Simulation summary

- L10 FePt in P4/mmm: DFT (PBE) lattice constant a 2.724 Å, lattice parameter c 3.770 Å, mass density 14.90 g/cm3, ⟨dNN⟩ 2.695 Å, smallest first-neighbour distance of iron 2.695 Å, largest Fe–ligand distance in the first coordination shell 2.724 Å [expt.: a = 2.719, c = 3.722 Å (ordered FePt, small tetragonal cell); FePt (tetraferroplatinum, tetragonal, P4/mmm): density 15.16 g/cm³]
- HfMoN2 in P-3m1, trigonal: DFT (PBE) lattice constant a 2.961 Å, lattice parameter c 5.798 Å, mass density 11.41 g/cm3, ⟨dNN⟩ 2.231 Å, smallest first-neighbour distance of hafnium 2.263 Å, largest Hf–ligand distance in the first coordination shell 2.263 Å
- HoNiGe in Pnma: DFT (PBE) lattice constant a 6.883 Å, b 4.223 Å, lattice parameter c 7.244 Å
- GaAlP2 in Pmc21, orthorhombic: DFT (PBE) lattice constant a 3.886 Å, b 6.722 Å, lattice parameter c 6.389 Å, mass density 3.157 g/cm3, ⟨dNN⟩ 2.379 Å, smallest first-neighbour distance of gallium 2.383 Å
- Ba2SbVO6 in I4/mmm, tetragonal: PBE+U lattice constant a 5.757 Å, lattice parameter c 8.330 Å
- Fe2CoNi in P2/m, monoclinic, -1% uniaxial strain along [010]: DFT (PBEsol) lattice constant a 2.412 Å, b 3.891 Å, lattice parameter c 4.716 Å, mass density 8.761 g/cm3, ⟨dNN⟩ 2.397 Å, smallest first-neighbour distance of nickel 2.412 Å
- Hf4ZrC5 in R-3m, rhombohedral, -1% biaxial strain in the (0001) plane: DFT (PBE) lattice constant a 3.262 Å, lattice parameter c 40.57 Å, mass density 11.53 g/cm3, ⟨dNN⟩ 2.316 Å, smallest first-neighbour distance of carbon 2.312 Å, largest C–ligand distance in the first coordination shell 2.335 Å
- W4S7Se in P3m1, at 2 GPa: PBE+D3(BJ) lattice constant a 3.152 Å, lattice parameter c 23.90 Å, mass density 8.391 g/cm3, ⟨dNN⟩ 2.412 Å, smallest first-neighbour distance of sulfur 2.397 Å, largest S–ligand distance in the first coordination shell 2.404 Å
- TaNbAsP in Pmm2, orthorhombic: DFT (PBEsol) lattice constant a 3.354 Å, b 3.397 Å, lattice parameter c 11.45 Å, mass density 9.667 g/cm3, ⟨dNN⟩ 2.540 Å, smallest first-neighbour distance of phosphorus 2.512 Å
- VSn2Se6 in P-3m1, trigonal: PBE+D3(BJ) lattice constant a 3.731 Å, lattice parameter c 17.47 Å, mass density 6.011 g/cm3, ⟨dNN⟩ 2.654 Å, smallest first-neighbour distance of tin 2.703 Å, largest Sn–ligand distance in the first coordination shell 2.703 Å
- CaZrSi2 in Amm2, orthorhombic, +1% biaxial strain in the (001) plane: DFT (PBEsol) lattice constant a 3.761 Å, b 4.091 Å, lattice parameter c 10.28 Å, mass density 3.938 g/cm3, ⟨dNN⟩ 2.635 Å, smallest first-neighbour distance of zirconium 2.831 Å
- HgZnTe2 in R3m, rhombohedral, +1.2% biaxial strain in the (0001) plane: DFT (PBEsol) lattice constant a 4.501 Å, lattice parameter c 21.66 Å, mass density 6.833 g/cm3, ⟨dNN⟩ 2.690 Å, smallest first-neighbour distance of tellurium 2.629 Å, largest Te–ligand distance in the first coordination shell 2.805 Å
- Al2PSb in P4/mmm, tetragonal: DFT (PBEsol) lattice constant a 3.835 Å, lattice parameter c 5.383 Å, mass density 4.335 g/cm3, ⟨dNN⟩ 2.692 Å, smallest first-neighbour distance of aluminum 2.692 Å, largest Al–ligand distance in the first coordination shell 2.712 Å
- HfSi2O6 in C222, orthorhombic, at 3 GPa: DFT (PBEsol) lattice constant a 5.140 Å, b 9.701 Å, lattice parameter c 5.943 Å, mass density 3.705 g/cm3, ⟨dNN⟩ 1.646 Å, average distance from the Hf site to its 4 nearest neighbors 1.921 Å
- AuCrTe2 in P-3m1, trigonal, +1% biaxial strain in the (11-20) plane: DFT (PBE) lattice constant a 4.341 Å, lattice parameter c 5.960 Å, mass density 8.706 g/cm3, ⟨dNN⟩ 2.850 Å, smallest first-neighbour distance of tellurium 2.807 Å, largest Te–ligand distance in the first coordination shell 3.017 Å
- Sn2S3Se in P3m1, trigonal: rev-vdW-DF2 lattice constant a 3.729 Å, lattice parameter c 11.91 Å, mass density 4.777 g/cm3, ⟨dNN⟩ 2.624 Å